- PdRhLa₂B₂N₂ (P4̄m2): HSE12 volume 14.0 Å³ per atom
- Ni7Hg (Fm-3m): PBEsol bulk modulus B_0 205 GPa